First-principles data

Task: estimate the r2SCAN result for the (001) surface plane of Zn$_3$Mn$_3$O$_8$ in C2/m, No. 12 (outermost layer half a plane of Mn, subsurface Zn, from the bulk band edges).
Answer: electron affinity χ 3.29 eV